Computed values

clean W(110) surface, reaction Mo(CO)6 → Mo(CO)5* + CO* at a full inhibitor layer of benzaldehyde (bound by benzaldehyde → C7H5O* + ½ H2; 2.0 per nm²), 1.48 nm² cell, gas at 10 Pa | transition-state theory on optB88-vdW//r2SCAN+rVV10 (remark: not checked against measurements; from a constrained structure, not a true saddle; with estimated vibrations) | activation energy for reaction out of the adsorbed state from the Arrhenius equation at 250 °C 0.69 eV | common logarithm of the forward reaction rate coefficient (per second, from the adsorbed state) at 250 °C 6.5 | log k_b (base 10, backward reaction, s⁻¹) at 250 °C -2.6 | log10 of the reactive sticking probability at 250 °C -8.0
clean Ru(0001) surface, reaction HfCp(NMe2)3 → C11H22HfN3* + H* (by C-H scission; HfCp(NMe2)3 = (cyclopentadienyl)tris(dimethylamido)hafnium) at a full inhibitor layer of hexafluoroacetylacetone (enol) (bound by Hhfac → C5HO2F6* + ½ H2; 2.5 per nm²), less one molecule per cell,, 1.57 nm² cell, gas at 10 Pa | transition-state theory on r2SCAN+rVV10 (remark: not checked against measurements; with estimated vibrations) | activation energy for reaction out of the adsorbed state from the Arrhenius equation at 250 °C 0.97 eV | log10 A (s⁻¹), reaction from the adsorbed state, 250 °C 13.1 | common logarithm of the forward reaction rate coefficient (per second, from the adsorbed state) at 250 °C 3.7 | log10 of the reactive sticking probability at 250 °C 0.0
a-Si3N4 with 4.3 NH2/nm² and 4.3 NH/nm², reaction N-H* + Ru(tmm)(CO)3 → N-Ru(CO)3(tmm·H)* (Ru(tmm)(CO)3 = tricarbonyl(trimethylenemethane)ruthenium) at a full inhibitor layer of CF3COOH (bound by CF3COOH + NH2* → C2O2F3* + NH3; 3.4 per nm²), less one molecule per cell,, 1.16 nm² cell, gas at 10 Pa | transition-state theory on ωB97M-V//r2SCAN+rVV10 (remark: not checked against measurements; from a constrained structure, not a true saddle; its edge-sharing tetrahedra may be unusually reactive; one patch of a glass that a learned potential made; the slab has a lower form; the true top may be higher; with estimated vibrations) | activation energy for reaction out of the adsorbed state from the Arrhenius equation at 250 °C 1.21 eV | common logarithm of the forward reaction rate coefficient (per second, from the adsorbed state) at 250 °C 1.6 | log k_b (base 10, backward reaction, s⁻¹) at 250 °C 6.8 | lg(r_f / s⁻¹) per site, reverse reaction excluded, T = 250 °C -5.4
amorphous Al2O3 with 7.2 OH/nm², reaction O-H* + MoCp2H2 → O-MoH2(C5H5)* + CpH (MoCp2H2 = bis(cyclopentadienyl)dihydridomolybdenum), 1.11 nm² cell, gas at 10 Pa | transition-state theory on HSE06-D3(BJ)//r2SCAN+rVV10 (remark: r2SCAN+rVV10 missed its lab check on sticking probabilities; one patch of a glass that a learned potential made; the slab has a lower form) | activation energy for reaction out of the adsorbed state from the Arrhenius equation at 250 °C 1.75 eV | common logarithm of the forward reaction rate coefficient (per second, from the adsorbed state) at 250 °C -4.2 | log k_b (base 10, backward reaction, s⁻¹) at 250 °C 8.1 | log10 of the reactive sticking probability at 250 °C -10.9
amorphous SiO2 with 4.1 OH/nm², reaction O-H* + Hf(NMe2)4 → O-Hf(NMe2)3* + HNMe2 (Hf(NMe2)4 = tetrakis(dimethylamido)hafnium) at a full inhibitor layer of butyl(dimethylamino)dimethylsilane (bound by SiMe2(nBu)(NMe2) + H* → SiC6H15* + C2H7N; 2.1 per nm²), less one molecule per cell,, 1.45 nm² cell, gas at 10 Pa | transition-state theory on rev-vdW-DF2//r2SCAN+rVV10 (remark: not checked against measurements; from a constrained structure, not a true saddle; one patch of a glass that a learned potential made; the slab has a lower form; with estimated vibrations) | activation energy for reaction out of the adsorbed state from the Arrhenius equation at 250 °C 0.13 eV | common logarithm of the forward reaction rate coefficient (per second, from the adsorbed state) at 250 °C 8.7 | log k_b (base 10, backward reaction, s⁻¹) at 250 °C 4.0 | log10 of the reactive sticking probability at 250 °C -1.7
bare Pt(111), reaction C5H14NSi* + H2O → SiMe3(NMe2) + OH* at a full inhibitor layer of (dimethylamino)trimethylsilane (bound by SiMe3(NMe2) → SiC5H14N* + ½ H2; 1.8 per nm²), 1.67 nm² cell, gas at 10 Pa | transition-state theory on rev-vdW-DF2//r2SCAN+rVV10 (remark: r2SCAN+rVV10 missed its lab check on layers' densities and losses) | activation energy for reaction out of the adsorbed state from the Arrhenius equation at 250 °C 1.32 eV | common logarithm of the forward reaction rate coefficient (per second, from the adsorbed state) at 250 °C -1.5 | log k_b (base 10, backward reaction, s⁻¹) at 250 °C 6.1 | Arrhenius desorption energy E_des of the gaseous product, T = 250 °C 0.86 eV | log10[k_des(product) (s⁻¹)] at 250 °C 10.6 | log10 of the reactive sticking probability at 250 °C -14.4
clean Cu(111) surface, reaction Hf(NMe2)4 → C8H23HfN4* + H* (by C-H scission; Hf(NMe2)4 = tetrakis(dimethylamido)hafnium) at a full inhibitor layer of iodoethane (bound by EtI → C2H5* + I*; 2.7 per nm²), 1.48 nm² cell, gas at 10 Pa | transition-state theory on r2SCAN+rVV10 (remark: not checked against measurements; the inhibitors move aside, over an unknown barrier; with estimated vibrations) | activation energy for reaction out of the adsorbed state from the Arrhenius equation at 250 °C 0.86 eV | log10 A (s⁻¹), reaction from the adsorbed state, 250 °C 9.9 | common logarithm of the forward reaction rate coefficient (per second, from the adsorbed state) at 250 °C 1.6 | log10 of the reactive sticking probability at 250 °C -11.4
amorphous HfO2 with 6.7 OH/nm², reaction O-H* + HfCpCl3 → O-Hf(C5H5)Cl2* + HCl (HfCpCl3 = trichloro(cyclopentadienyl)hafnium) at a full inhibitor layer of (dimethylamino)trimethylsilane (bound by SiMe3(NMe2) + H* → SiC3H9* + C2H7N; 2.5 per nm²), less one molecule per cell,, 1.19 nm² cell, gas at 10 Pa | transition-state theory on optB88-vdW//r2SCAN+rVV10 (remark: not checked against measurements; one patch of a glass that a learned potential made; with estimated vibrations) | activation energy for reaction out of the adsorbed state from the Arrhenius equation at 250 °C 1.13 eV | common logarithm of the forward reaction rate coefficient (per second, from the adsorbed state) at 250 °C 3.2 | log k_b (base 10, backward reaction, s⁻¹) at 250 °C 10.6 | log10 of the reactive sticking probability at 250 °C -3.7
model native oxide of Mo: a-MoO3, 4.1 OH nm⁻², reaction O-H* + HfI4 → O-HfI3* + HI, 1.46 nm² cell, gas at 10 Pa | transition-state theory on r2SCAN+rVV10 (remark: this method missed its lab check on sticking probabilities; includes a rearrangement of the surface; one patch of a glass that a learned potential made) | activation energy for reaction out of the adsorbed state from the Arrhenius equation at 250 °C 0.71 eV | log10 A (s⁻¹), reaction from the adsorbed state, 250 °C 13.6 | common logarithm of the forward reaction rate coefficient (per second, from the adsorbed state) at 250 °C 6.7
hydroxylated m-ZrO2(-111) with 4.5 × 10¹⁴ bridging OH/cm², reaction Ru(chd)(CO)3 → Ru(chd)(CO)2* + CO (Ru(chd)(CO)3 = tricarbonyl(1,3-cyclohexadiene)ruthenium), 1.33 nm² cell, gas at 10 Pa | transition-state theory on ωB97M-V//r2SCAN+rVV10 (remark: r2SCAN+rVV10 missed its lab check on sticking probabilities) | activation energy for reaction out of the adsorbed state from the Arrhenius equation at 250 °C 1.46 eV | common logarithm of the forward reaction rate coefficient (per second, from the adsorbed state) at 250 °C -1.3 | log k_b (base 10, backward reaction, s⁻¹) at 250 °C 4.7 | log10 of the reactive sticking probability at 250 °C -11.9
bare TiN(100) surface, reaction Ru(EtCp)(dmpd) → Ru(EtCp)* + dmpd* (Ru(EtCp)(dmpd) = (2,4-dimethylpentadienyl)(ethylcyclopentadienyl)ruthenium) at a full inhibitor layer of acetic acid (bound by AcOH → C2H3O2* + ½ H2; 5.6 per nm²), less one molecule per cell,, 1.78 nm² cell, gas at 10 Pa | transition-state theory on rev-vdW-DF2//r2SCAN+rVV10 (remark: not checked against measurements; from a constrained structure, not a true saddle; with estimated vibrations) | activation energy for reaction out of the adsorbed state from the Arrhenius equation at 250 °C 3.33 eV | common logarithm of the forward reaction rate coefficient (per second, from the adsorbed state) at 250 °C -18.5 | log10 of the reactive sticking probability at 250 °C -28.8
clean Mo(110) surface, reaction Ru(C6H6)(chd) → C12H13Ru* + H* (by C-H scission; Ru(C6H6)(chd) = (benzene)(1,3-cyclohexadiene)ruthenium), 1.12 nm² cell, gas at 10 Pa | transition-state theory on rev-vdW-DF2//r2SCAN+rVV10 (remark: this method missed its lab check on sticking probabilities; crowded by its periodic images; the adsorbed molecule has a nearly broken bond) | activation energy for reaction out of the adsorbed state from the Arrhenius equation at 250 °C 1.23 eV | common logarithm of the forward reaction rate coefficient (per second, from the adsorbed state) at 250 °C 1.1